Relaxed structures from a DFT study of Ti on Ga's site at the Ga core of the 90° Shockley partial in GaAs (F-43m)

They can include metastable forms and reference structures, such as a clean host or a free molecule. Learned potentials proposed many of the starting structures, and made any amorphous part.

The defect in the dipole's cell (As288Ga287Ti, charge -1, net moment 2 μB), relaxed in r2SCAN:
576
Lattice="19.6274 -19.6999 0.0151 21.968 19.6999 -0.0305 0 0 16.0337" pbc="T T T"
As 20.431 -16.826 0.027
Ga 22.718 -15.993 0.02
As 15.681 -13.535 0.021
As 22.622 -13.536 0.012
Ga 18.001 -12.713 0.019
As 17.971 -10.253 0.014
As 10.984 -10.248 0.028
Ga 13.32 -9.419 0.005
Ga 20.29 -9.435 0.008
As 20.328 -6.976 0.006
Ga 22.643 -6.151 -0.001
Ga 29.509 -6.201 0.008
Ga 8.616 -6.073 0.026
Ga 15.712 -6.144 0.005
As 36.226 -3.791 -0.009
As 15.846 -3.689 -0.002
As 22.768 -3.692 -0.005
As 29.566 -3.745 -0.004
As 8.502 -3.601 0.029
Ga 3.806 -2.867 0.029
Ga 18.198 -2.87 0
As 18.532 -0.425 -0.001
As 35.447 2.822 0.015
As 21.142 2.873 -0.008
Ga 16.634 3.741 -0.005
Ga 23.475 3.71 -0.012
Ga 37.758 3.706 0.003
As 30.605 6.105 0.024
As 16.706 6.178 -0.001
As 23.586 6.166 -0.005
Ga 19 6.989 -0.005
Ga 25.918 6.981 -0.001
Ga 32.942 6.961 0.005
As 19.02 9.436 0.001
As 25.955 9.445 0
Ga 14.43 10.206 0.017
Ga 21.319 10.262 -0.003
Ga 28.283 10.276 0.011
As 21.281 12.715 -0.001
As 28.264 12.745 0
Ga 16.688 13.469 -0.008
Ga 23.584 13.54 -0.003
As 23.472 15.994 -0.005
Ga 18.849 16.798 -0.008
As 3.461 -0.414 0.098
Ga 1.129 0.416 0.054
Ga 7.829 0.489 0.059
Ga 30.597 3.616 0.065
As 14.405 12.643 0.055
Ga 31.88 -3.016 0.186
Ga 13.876 0.588 0.249
As 32.438 -0.627 0.68
Ga 11.617 0.558 1.278
As 34.709 -0.612 1.767
As 12.314 -3.613 1.891
As 28.774 -0.474 1.917
Ga 24.327 0.426 1.924
As 10.96 2.899 1.887
Ga 8.703 7.01 1.944
As 16.98 -16.821 2.029
Ga 19.283 -15.989 2.03
As 19.168 -13.536 2.021
As 26.039 -13.49 1.994
Ga 14.472 -12.75 2.025
Ga 21.473 -12.716 2.015
As 14.469 -10.268 2.018
As 21.439 -10.261 2.01
As 28.306 -10.26 1.985
Ga 30.616 -9.511 1.995
Ga 9.821 -9.38 2.034
Ga 16.803 -9.438 2.02
Ga 23.74 -9.431 2.006
As 30.606 -7.085 1.998
As 16.847 -6.97 2.023
As 23.77 -6.98 2.002
As 9.842 -6.887 2.024
Ga 19.181 -6.154 2.013
Ga 26.075 -6.174 1.994
Ga 12.211 -6.078 1.978
As 5.01 -3.666 2.046
As 19.313 -3.694 2.016
As 26.167 -3.718 1.986
Ga 35.104 -3.031 2.011
Ga 21.647 -2.857 1.996
Ga 28.472 -2.932 1.994
Ga 14.722 -2.835 2.007
As 21.971 -0.409 1.979
Ga 17.49 0.409 2.027
Ga 39.268 0.424 2
As 4.23 2.874 2.01
As 17.714 2.866 2
As 24.638 2.874 1.98
Ga 34.155 3.567 2.014
Ga 20.017 3.7 1.999
Ga 27.014 3.667 1.988
Ga 6.473 3.775 1.978
Ga 13.203 3.798 1.962
As 27.092 6.139 1.996
As 34.101 6.071 2.002
As 13.265 6.22 1.994
As 20.126 6.155 2.001
Ga 29.44 6.948 2.034
Ga 15.569 6.976 2.004
Ga 22.436 6.987 2.001
As 15.578 9.413 2.018
As 22.473 9.444 2.003
As 29.467 9.437 2.014
Ga 17.867 10.241 2.007
Ga 24.789 10.272 2.004
As 17.826 12.688 2.011
As 24.765 12.732 2.003
Ga 20.113 13.522 2.003
Ga 27.083 13.574 2.009
As 19.998 15.974 1.999
Ga 22.278 16.814 1.996
As 21.957 19.271 2.004
Ga 32.892 -6.306 2.102
Ga 7.325 -2.789 2.064
As 15.201 -0.411 2.055
Ga 4.648 0.426 2.085
As 31.705 2.768 2.119
As 32.854 -3.879 2.211
As 7.027 -0.33 2.206
Ga 31.028 0.385 2.393
As 11.753 -0.377 3.628
Ga 11.21 -2.77 3.921
As 38.068 -0.433 3.942
Ga 27.651 0.396 3.892
Ga 35.68 0.402 3.934
Ga 9.857 3.792 3.919
As 9.847 6.224 3.936
As 20.434 -16.828 4.033
Ga 22.723 -15.996 4.032
As 15.674 -13.55 4.026
As 22.614 -13.545 4.02
Ga 17.996 -12.725 4.023
Ga 24.902 -12.716 4.014
As 10.983 -10.263 4.032
As 17.972 -10.265 4.019
As 24.862 -10.272 4.009
Ga 27.159 -9.481 3.994
Ga 13.312 -9.407 4.022
Ga 20.289 -9.444 4.014
As 20.329 -6.986 4.011
As 27.157 -7.048 3.998
As 13.343 -6.926 4.01
Ga 29.466 -6.337 4.001
Ga 22.64 -6.154 4.003
Ga 15.694 -6.121 4.031
Ga 8.679 -5.997 4.032
As 29.457 -3.924 3.982
As 36.219 -3.761 4.046
As 15.811 -3.655 4.05
As 22.76 -3.698 3.996
As 8.702 -3.49 4.03
Ga 3.772 -2.878 4.035
Ga 18.18 -2.853 4.024
Ga 25.074 -2.876 3.986
As 3.436 -0.423 4.031
As 25.346 -0.423 3.963
Ga 1.117 0.416 4.016
Ga 14.05 0.391 4.042
Ga 20.868 0.421 4.016
As 28.15 2.824 4.015
As 14.283 2.864 3.954
As 21.154 2.872 3.998
As 35.41 2.851 4.007
As 7.57 3.001 3.992
Ga 16.578 3.682 3.998
Ga 23.488 3.702 3.991
Ga 37.747 3.691 3.993
As 16.679 6.137 4.008
As 23.598 6.164 3.998
Ga 32.942 6.943 4.014
Ga 12.137 7.009 3.996
Ga 18.978 6.964 4.004
Ga 25.93 6.986 3.999
As 12.129 9.435 4.002
As 19.007 9.417 4.009
As 25.973 9.457 4.002
Ga 14.438 10.191 4.031
Ga 21.307 10.251 4.007
Ga 28.305 10.302 4.012
As 21.269 12.706 4.008
As 28.311 12.787 4.005
Ga 16.681 13.49 4.023
Ga 23.571 13.531 4.004
As 23.447 15.984 4.003
Ga 18.838 16.814 3.996
As 18.52 -0.407 4.07
Ga 30.571 3.614 4.116
As 30.595 6.1 4.065
As 14.418 12.618 4.069
Ga 31.67 -3.049 4.208
Ga 8.067 0.612 4.289
As 31.145 -0.642 4.681
Ga 10.307 0.593 5.322
As 28.859 -0.634 5.745
As 10.941 2.916 5.902
As 16.951 -16.83 6.033
Ga 19.262 -16.004 6.033
As 19.156 -13.547 6.03
As 26.041 -13.505 6.026
Ga 14.507 -12.715 6.034
Ga 21.463 -12.727 6.025
As 21.429 -10.271 6.02
As 28.307 -10.268 5.996
As 14.49 -10.249 6.021
Ga 30.609 -9.49 6.022
Ga 9.821 -9.395 6.037
Ga 16.819 -9.433 6.024
Ga 23.728 -9.443 6.01
As 30.598 -7.063 6.029
As 16.863 -6.974 6.019
As 23.752 -6.995 6.009
As 9.831 -6.903 6.035
Ga 19.194 -6.156 6.016
Ga 26.057 -6.207 6.003
Ga 12.18 -6.063 6.019
As 26.121 -3.76 5.997
As 5.002 -3.7 6.023
As 19.33 -3.701 6.013
As 12.235 -3.576 6.02
Ga 28.42 -3.037 5.968
Ga 21.66 -2.864 6.007
Ga 35.054 -2.922 6.034
Ga 7.311 -2.814 6.017
As 34.745 -0.464 5.983
As 21.984 -0.417 6.011
Ga 24.303 0.435 5.989
Ga 39.229 0.411 5.966
As 4.231 2.875 6.021
As 17.694 2.863 6.008
As 24.622 2.881 6.002
Ga 13.23 3.709 5.968
Ga 20.012 3.687 6
Ga 26.982 3.694 5.995
Ga 34.229 3.68 6.049
Ga 6.494 3.755 6.022
As 20.122 6.147 6.006
As 34.152 6.147 6.019
As 13.256 6.159 5.987
As 27.08 6.157 6.011
Ga 8.707 6.994 5.958
Ga 15.553 6.959 6.014
Ga 22.435 6.975 6.002
Ga 29.425 6.971 6.047
As 15.572 9.401 6.034
As 22.469 9.433 6.007
As 29.459 9.449 6.024
Ga 17.863 10.231 6.013
Ga 24.785 10.256 6.007
As 17.829 12.678 6.019
As 24.753 12.714 6.005
Ga 20.109 13.532 6.009
Ga 27.069 13.546 6.003
As 19.995 15.987 6.006
Ga 22.276 16.823 6.005
As 21.962 19.282 5.985
Ga 32.893 -6.289 6.079
As 32.848 -3.863 6.148
Ga 14.648 -2.788 6.059
As 6.75 -0.404 6.093
Ga 4.47 0.411 6.062
Ga 17.322 0.417 6.068
As 31.896 2.83 6.125
As 14.928 -0.336 6.194
Ga 32.465 0.431 6.407
As 10.199 -0.392 7.635
Ga 10.816 -2.78 7.921
As 25.502 -0.423 7.928
Ga 27.899 0.408 7.879
Ga 9.871 3.767 7.922
As 20.426 -16.831 8.037
Ga 22.715 -16.001 8.032
As 15.678 -13.545 8.04
As 22.618 -13.544 8.027
Ga 17.997 -12.72 8.037
Ga 24.898 -12.683 8.015
As 10.983 -10.255 8.047
As 17.972 -10.259 8.031
As 24.87 -10.243 8.014
Ga 27.173 -9.452 8
Ga 13.317 -9.422 8.025
Ga 20.289 -9.439 8.025
As 20.329 -6.981 8.023
As 27.184 -7.011 8.009
As 13.36 -6.949 8.002
Ga 22.644 -6.153 8.017
Ga 29.484 -6.229 8.027
Ga 8.599 -6.117 8.042
Ga 15.708 -6.144 8.022
As 29.518 -3.789 8.011
As 36.202 -3.766 8.027
As 8.504 -3.66 8.042
As 15.838 -3.687 8.015
As 22.771 -3.693 8.012
Ga 3.811 -2.868 8.04
Ga 18.197 -2.87 8.016
Ga 25.089 -2.865 8.002
As 18.533 -0.425 8.014
As 38.193 -0.435 7.998
Ga 1.107 0.411 8.048
Ga 20.854 0.422 7.996
Ga 35.865 0.353 8.005
As 35.435 2.814 8.034
As 7.627 2.878 8
As 21.142 2.871 8.008
As 28.189 2.85 7.974
As 14.358 2.995 8.005
Ga 16.64 3.749 8.013
Ga 23.475 3.706 8.005
Ga 37.742 3.695 8.022
As 30.603 6.102 8.046
As 9.841 6.201 7.958
As 16.71 6.185 8.018
As 23.584 6.161 8.012
Ga 12.138 6.979 7.988
Ga 19.003 6.994 8.012
Ga 25.916 6.974 8.017
Ga 32.943 6.952 8.028
As 12.133 9.409 7.998
As 19.021 9.44 8.018
As 25.949 9.436 8.017
Ga 14.427 10.213 8.037
Ga 21.319 10.266 8.011
Ga 28.276 10.26 8.03
As 21.279 12.719 8.012
As 28.249 12.725 8.017
Ga 16.673 13.493 8.016
Ga 23.582 13.542 8.01
As 23.473 15.997 8.004
Ga 18.829 16.806 8.01
As 3.447 -0.418 8.099
Ga 7.908 0.396 8.071
Ga 30.595 3.613 8.091
As 14.396 12.65 8.077
Ga 31.802 -3.01 8.178
Ga 13.887 0.612 8.286
As 32.282 -0.659 8.577
Ga 11.643 0.603 9.32
As 12.246 -3.571 9.876
As 34.677 -0.525 9.934
Ga 24.329 0.424 9.943
As 10.968 2.927 9.909
As 16.976 -16.827 10.045
Ga 19.276 -15.994 10.042
As 19.168 -13.54 10.037
As 26.042 -13.502 10.003
Ga 14.471 -12.755 10.044
Ga 21.471 -12.719 10.03
As 14.471 -10.272 10.033
As 21.439 -10.264 10.026
As 28.307 -10.258 10
Ga 30.618 -9.505 10.013
Ga 16.804 -9.44 10.035
Ga 23.738 -9.433 10.021
As 30.609 -7.08 10.015
As 16.849 -6.973 10.036
As 23.766 -6.983 10.02
As 9.832 -6.895 10.043
Ga 19.184 -6.156 10.028
Ga 26.071 -6.179 10.013
Ga 12.183 -6.054 9.97
As 19.321 -3.695 10.025
As 26.16 -3.724 10.01
Ga 21.653 -2.858 10.011
Ga 28.462 -2.937 10.014
Ga 35.103 -2.922 10.043
Ga 14.692 -2.814 9.999
As 28.75 -0.48 9.961
As 21.973 -0.409 9.996
Ga 17.499 0.409 10.045
Ga 39.278 0.417 10.01
As 4.233 2.871 10.021
As 17.716 2.867 10.017
As 24.639 2.872 9.998
Ga 34.168 3.553 10.046
Ga 20.019 3.7 10.016
Ga 27.015 3.665 10.007
Ga 6.484 3.758 9.973
Ga 13.21 3.817 9.983
As 27.092 6.137 10.014
As 34.102 6.063 10.025
As 13.27 6.236 10.014
As 20.128 6.155 10.016
Ga 8.702 7.012 9.957
Ga 15.574 6.987 10.022
Ga 22.437 6.988 10.016
As 15.58 9.422 10.036
As 22.473 9.445 10.018
As 29.466 9.432 10.035
Ga 17.868 10.249 10.022
Ga 24.788 10.272 10.02
As 17.827 12.695 10.023
As 24.762 12.732 10.018
Ga 20.113 13.527 10.017
Ga 27.081 13.57 10.025
As 19.999 15.977 10.008
Ga 22.277 16.813 10.004
As 21.966 19.27 10.01
Ga 9.821 -9.388 10.054
Ga 32.887 -6.263 10.117
As 5.026 -3.669 10.053
Ga 7.351 -2.795 10.095
As 15.209 -0.402 10.077
Ga 4.643 0.423 10.084
As 31.714 2.75 10.134
Ga 29.442 6.942 10.056
As 32.857 -3.835 10.201
As 7.024 -0.34 10.212
Ga 31.022 0.362 10.373
As 11.748 -0.36 11.66
Ga 11.209 -2.753 11.945
Ga 27.634 0.4 11.921
Ga 35.827 0.399 11.911
Ga 9.852 3.807 11.933
As 20.433 -16.827 12.045
Ga 22.722 -15.996 12.041
As 15.684 -13.544 12.043
As 22.616 -13.545 12.034
Ga 18.002 -12.719 12.039
Ga 24.904 -12.715 12.019
As 17.976 -10.261 12.035
As 24.864 -10.271 12.022
Ga 27.162 -9.479 12.01
Ga 13.31 -9.397 12.027
Ga 20.292 -9.441 12.03
As 20.331 -6.985 12.028
As 27.161 -7.046 12.016
As 13.338 -6.911 12.001
Ga 29.469 -6.33 12.016
Ga 22.641 -6.153 12.022
Ga 15.693 -6.118 12.037
As 29.467 -3.917 12.001
As 36.236 -3.755 12.041
As 15.815 -3.654 12.031
As 22.761 -3.698 12.017
Ga 3.774 -2.878 12.039
Ga 18.184 -2.852 12.025
Ga 25.074 -2.878 12.01
As 3.442 -0.422 12.038
As 25.336 -0.424 11.99
As 38.182 -0.429 12.008
Ga 1.126 0.417 12.025
Ga 20.872 0.422 12.032
As 28.151 2.824 12.034
As 35.437 2.845 12.038
As 14.285 2.867 11.97
As 21.155 2.874 12.016
As 7.564 3.013 12.005
Ga 16.58 3.683 12.014
Ga 23.489 3.704 12.007
Ga 37.755 3.698 12.014
As 16.681 6.138 12.023
As 9.845 6.236 11.954
As 23.598 6.166 12.014
Ga 32.944 6.943 12.032
Ga 12.138 7.017 12.015
Ga 18.98 6.964 12.019
Ga 25.93 6.989 12.015
As 12.131 9.443 12.02
As 19.009 9.417 12.021
As 25.973 9.459 12.019
Ga 14.438 10.207 12.045
Ga 21.308 10.252 12.022
Ga 28.305 10.305 12.03
As 21.271 12.706 12.021
As 28.311 12.79 12.023
Ga 16.687 13.5 12.034
Ga 23.573 13.532 12.02
As 23.449 15.985 12.011
Ga 18.86 16.817 12.017
As 10.984 -10.26 12.052
Ga 8.679 -5.993 12.055
As 8.703 -3.485 12.068
As 18.527 -0.408 12.086
Ga 14.051 0.394 12.063
Ga 30.582 3.594 12.129
As 30.601 6.089 12.085
As 14.42 12.636 12.077
Ga 31.683 -3.039 12.213
Ga 8.039 0.621 12.29
As 31.178 -0.635 12.722
Ga 10.274 0.626 13.315
As 28.876 -0.619 13.759
As 34.829 -0.465 13.947
As 10.937 2.93 13.916
As 19.164 -13.541 14.047
As 26.037 -13.487 14.038
Ga 14.511 -12.707 14.044
Ga 21.469 -12.722 14.041
As 21.433 -10.266 14.037
As 28.311 -10.26 14.015
As 14.489 -10.239 14.03
Ga 30.613 -9.481 14.04
Ga 16.819 -9.428 14.037
Ga 23.734 -9.44 14.025
As 30.608 -7.052 14.044
As 16.861 -6.969 14.03
As 23.759 -6.99 14.027
Ga 19.191 -6.154 14.03
Ga 26.065 -6.2 14.021
Ga 12.198 -6.057 14.023
As 26.136 -3.754 14.019
As 4.983 -3.694 14.035
As 19.323 -3.698 14.024
As 12.296 -3.573 14.018
Ga 28.438 -3.02 13.985
Ga 21.655 -2.864 14.023
Ga 35.09 -2.929 14.031
Ga 14.685 -2.8 14.049
As 21.978 -0.416 14.031
Ga 24.293 0.439 14.009
Ga 39.314 0.421 13.999
As 4.222 2.88 14.035
As 17.696 2.863 14.024
As 24.621 2.884 14.019
Ga 13.231 3.71 13.983
Ga 20.013 3.689 14.017
Ga 26.981 3.7 14.009
Ga 6.476 3.779 14.024
As 20.123 6.148 14.023
As 13.257 6.159 14.004
As 27.081 6.163 14.027
As 34.156 6.152 14.037
Ga 8.709 7.002 13.978
Ga 15.554 6.96 14.028
Ga 22.435 6.977 14.019
As 15.573 9.403 14.046
As 22.47 9.435 14.024
As 29.463 9.454 14.041
Ga 17.867 10.226 14.026
Ga 24.786 10.259 14.024
As 17.837 12.671 14.026
As 24.755 12.717 14.023
Ga 20.118 13.526 14.027
Ga 27.07 13.553 14.021
As 20.011 15.98 14.022
Ga 22.292 16.821 14.023
As 22.021 19.283 14.021
As 16.967 -16.827 14.055
Ga 19.272 -15.997 14.052
Ga 9.823 -9.382 14.055
As 9.84 -6.887 14.055
Ga 32.904 -6.279 14.095
Ga 7.287 -2.809 14.052
As 6.738 -0.392 14.107
Ga 4.458 0.416 14.079
Ga 17.33 0.418 14.083
Ga 34.249 3.687 14.057
Ga 29.428 6.973 14.059
As 32.874 -3.847 14.158
As 14.943 -0.346 14.202
As 31.919 2.816 14.151
Ga 32.584 0.429 14.419
As 10.069 -0.358 15.624
As 25.498 -0.419 15.943
Ga 27.893 0.415 15.884
Ga 35.932 0.38 15.927
Ga 9.871 3.767 15.94
Ga 24.901 -12.672 16.035
As 24.878 -10.23 16.032
Ga 27.184 -9.437 16.018
As 27.204 -6.99 16.027
As 13.365 -6.949 16.016
Ga 25.087 -2.862 16.015
Ti 10.887 -2.69 15.964
As 38.236 -0.437 16.009
Ga 20.85 0.424 16.016
As 7.601 2.939 16.017
As 28.189 2.856 15.987
As 14.351 2.977 16.018
As 9.84 6.202 15.977
Ga 12.138 6.977 16.005
As 12.134 9.407 16.014
